Calculated properties

Calculations on AgLiRbF6 [P-31c, #163] with r2SCAN (remark: doubtful: the average over energy may be far from the value at the Fermi level itself, and can even change the other way) yield a density of states within about 0.4 eV of the Fermi energy of 0.605 states/eV per atom.